Computed values

the bond-breaking step CO₂* → CO* + O* on oxygen-precovered molybdenum (110), 6.2 O nm⁻² (surface cell area 1.12 nm²) was studied in harmonic transition-state theory on rev-vdW-DF2 (remark: this method missed its lab check on clean surfaces' barriers; the layer rearranges into a higher form than its reference, and a lower one may exist), where its log10 of the forward rate constant in s⁻¹ at 200 °C equals 10.8, its log10 of the forward rate constant in s⁻¹ at 300 °C equals 11.3, its log10 of the forward rate constant in s⁻¹ at 400 °C equals 11.6 and its log10 of the reverse rate constant in s⁻¹ at 300 °C, per site at unit coverages equals -3.0. the Langmuir–Hinshelwood step cyclo[CCH₂CH₂CHCHCH₂CH₂CH](a) + O(a) → cyclo[CCH₂CH₂CCHCH₂CH₂CH](a) + OH(a) over Ir(211) was studied in harmonic transition-state theory on optB88-vdW//rev-vdW-DF2 (remark: the same calculation in rev-vdW-DF2 missed its lab check on barriers), where its log10 of the forward reaction rate per site in s⁻¹ at unit coverages and 200 °C equals -3.9, its log10 of the forward reaction rate per site in s⁻¹ at unit coverages and 300 °C equals -0.9, its log10 of the forward reaction rate per site in s⁻¹ at unit coverages and 400 °C equals 1.2 and its log10 of the reverse rate constant in s⁻¹ at 300 °C, per site at unit coverages equals -1.4. Within harmonic transition-state theory on rev-vdW-DF2, MoI* → Mo* + I* on Si-terminated tetragonal MoSi₂(112) (remark: this method missed its lab check on barriers) is found to have a log10 of the forward rate constant in s⁻¹ at 200 °C of 4.0, a log10 of the forward rate constant in s⁻¹ at 300 °C of 5.4, a log10 of the forward rate constant in s⁻¹ at 400 °C of 6.5 and a log10 of the reverse rate constant in s⁻¹ at 300 °C, per site at unit coverages of 11.8. Within harmonic transition-state theory on optB88-vdW//rev-vdW-DF2, the reaction RuH2* → RuH* + H* on Ru(0001) (remark: the same calculation in rev-vdW-DF2 missed its lab check on barriers) is found to have a log10 of the forward rate constant in s⁻¹ at 200 °C of 11.5, a log10 of the forward rate constant in s⁻¹ at 300 °C of 11.8, a log10 of the forward rate constant in s⁻¹ at 400 °C of 12.0 and a log10 of the reverse rate constant in s⁻¹ at 300 °C, per site at unit coverages of 11.1. the reaction CH2CCH* → CH2C* + CH* on Cu(111) was studied in harmonic transition-state theory on optB88-vdW//rev-vdW-DF2 (remark: the same calculation in rev-vdW-DF2 missed its lab check on barriers), where its log10 of the forward rate constant in s⁻¹ at 200 °C equals -4.6, its log10 of the forward rate constant in s⁻¹ at 300 °C equals -1.7, its log10 of the forward rate constant in s⁻¹ at 400 °C equals 0.4 and its log10 of the reverse rate constant in s⁻¹ at 300 °C, per site at unit coverages equals 9.4. the reaction Rh(acac)* + O* → Rh(CH3C(O)CHC(CH2)O)* + OH* on Rh(111) (acac: acetylacetonate) was studied in harmonic transition-state theory on RPBE//rev-vdW-DF2 (remark: the barrier may be too low, as DFT didn't follow the whole path), where its log10 of the forward reaction rate per site in s⁻¹ at unit coverages and 200 °C equals 0.0, its log10 of the forward reaction rate per site in s⁻¹ at unit coverages and 300 °C equals 2.1, its log10 of the forward reaction rate per site in s⁻¹ at unit coverages and 400 °C equals 3.5 and its log10 of the reverse rate constant in s⁻¹ at 300 °C, per site at unit coverages equals 3.6. the reaction CNH2* → CNH* + H* on Ni/Si-terminated NiSi(010) (axes b < a < c) was studied in harmonic transition-state theory on RPBE//rev-vdW-DF2, where its log10 of the forward rate constant in s⁻¹ at 200 °C equals 3.3, its log10 of the forward rate constant in s⁻¹ at 300 °C equals 5.0, its log10 of the forward rate constant in s⁻¹ at 400 °C equals 6.3 and its log10 of the reverse rate constant in s⁻¹ at 300 °C, per site at unit coverages equals 5.2. Within harmonic transition-state theory on optB88-vdW//rev-vdW-DF2, the elementary step AlH(CH₃)₂Cl* → AlH(CH₃)Cl* + CH₃* on IrAl(110) with mixed Al/Ir termination (remark: the same calculation in rev-vdW-DF2 missed its lab check on barriers; a bond is so stretched that an adsorbate may be little more than its pieces; the barrier may be far too high, as the path may not begin at the reactant's lowest pose; no saddle, as the path falls straight to the products) is found to have a log10 of the forward rate constant in s⁻¹ at 200 °C of 11.1, a log10 of the forward rate constant in s⁻¹ at 300 °C of 11.5, a log10 of the forward rate constant in s⁻¹ at 400 °C of 11.8 and a log10 of the reverse rate constant in s⁻¹ at 300 °C, per site at unit coverages of 6.6. Within harmonic transition-state theory on RPBE//rev-vdW-DF2, the reaction Ti(CH3CH(CH3)O)4* → Ti(CH3CH(CH3)O)3(CH3C(CH3)O)* + H* on Si-terminated C49-TiSi2(021) (axes a < c < b) (remark: the reactant is unbound in this method, so this means little) is found to have a log10 of the forward rate constant in s⁻¹ at 200 °C of -1.8, a log10 of the forward rate constant in s⁻¹ at 300 °C of 0.8 and a log10 of the forward rate constant in s⁻¹ at 400 °C of 2.6. Within harmonic transition-state theory on RPBE//rev-vdW-DF2, the reaction CH3C(C)CH2* + O* → CH3C(C)CH* + OH* on W(110) is found to have a log10 of the forward reaction rate per site in s⁻¹ at unit coverages and 200 °C of 0.3, a log10 of the forward reaction rate per site in s⁻¹ at unit coverages and 300 °C of 2.5, a log10 of the forward reaction rate per site in s⁻¹ at unit coverages and 400 °C of 4.1 and a log10 of the reverse rate constant in s⁻¹ at 300 °C, per site at unit coverages of 7.9. Within harmonic transition-state theory on r2SCAN+rVV10//rev-vdW-DF2, the reaction MoO2(NH2)* → MoO2* + NH2* on Mo/N-terminated β-Mo2N(001) (remark: the same calculation in rev-vdW-DF2 missed its lab check on barriers) is found to have a log10 of the forward rate constant in s⁻¹ at 200 °C of 6.4, a log10 of the forward rate constant in s⁻¹ at 300 °C of 7.6, a log10 of the forward rate constant in s⁻¹ at 400 °C of 8.5 and a log10 of the reverse rate constant in s⁻¹ at 300 °C, per site at unit coverages of 7.1. the NO* → N* + O* step on the (100) surface of TiN with mixed N/Ti termination was studied in harmonic transition-state theory on r2SCAN+rVV10//rev-vdW-DF2 (remark: the same calculation in rev-vdW-DF2 missed its lab check on barriers), where its log10 of the forward rate constant in s⁻¹ at 200 °C equals 2.6, its log10 of the forward rate constant in s⁻¹ at 300 °C equals 4.4, its log10 of the forward rate constant in s⁻¹ at 400 °C equals 5.7 and its log10 of the reverse rate constant in s⁻¹ at 300 °C, per site at unit coverages equals -6.7. the CH₃N(C)CH₂C(CH)O* fragmentation step giving CH₃N(C)CH₂CO* + CH* on an Ni(111) slab was studied in harmonic transition-state theory on optB88-vdW//rev-vdW-DF2 (remark: the same calculation in rev-vdW-DF2 missed its lab check on barriers), where its log10 of the forward rate constant in s⁻¹ at 200 °C equals 6.3, its log10 of the forward rate constant in s⁻¹ at 300 °C equals 7.6, its log10 of the forward rate constant in s⁻¹ at 400 °C equals 8.5 and its log10 of the reverse rate constant in s⁻¹ at 300 °C, per site at unit coverages equals 6.7. Within harmonic transition-state theory on rev-vdW-DF2, the elementary step SiH₂N(C(CH₃)(NCH₃))(CH₃)* → SiHN(C(CH₃)(NCH₃))(CH₃)* + H* on the (0001) surface of cobalt (remark: this method missed its lab check on barriers) is found to have a log10 of the forward rate constant in s⁻¹ at 200 °C of 12.0, a log10 of the forward rate constant in s⁻¹ at 300 °C of 12.1, a log10 of the forward rate constant in s⁻¹ at 400 °C of 12.2 and a log10 of the reverse rate constant in s⁻¹ at 300 °C, per site at unit coverages of 10.4. Within harmonic transition-state theory on r2SCAN+rVV10//rev-vdW-DF2, Ta(NH₃)Cl₂* isomerization to Ta(HCl)(NH₂)Cl* on ε-TaN(101̄1) (N termination) (remark: the same calculation in rev-vdW-DF2 missed its lab check on barriers; further bonds break past the saddle) is found to have a log10 of the forward rate constant in s⁻¹ at 200 °C of -6.9, a log10 of the forward rate constant in s⁻¹ at 300 °C of -3.5, a log10 of the forward rate constant in s⁻¹ at 400 °C of -1.0 and a decadic logarithm of the backward rate coefficient in s⁻¹ at 300 °C of 6.6. the reaction Ni(Me-amd)2* + H* → Ni(Me-amd)* + HMe-amd* on Al/Ni-terminated NiAl(110) (HMe-amd: N,N'-dimethylacetamidine, Me-amd: N,N'-dimethylacetamidinate) was studied in harmonic transition-state theory on optB88-vdW//rev-vdW-DF2 (remark: the same calculation in rev-vdW-DF2 missed its lab check on barriers; the saddle is only one stage's, and another may be higher; DFT didn't follow the whole path), where its log10 of the forward reaction rate per site in s⁻¹ at unit coverages and 200 °C equals -0.5, its log10 of the forward reaction rate per site in s⁻¹ at unit coverages and 300 °C equals 1.7, its log10 of the forward reaction rate per site in s⁻¹ at unit coverages and 400 °C equals 3.3 and its log10 of the reverse rate constant in s⁻¹ at 300 °C, per site at unit coverages equals 6.8.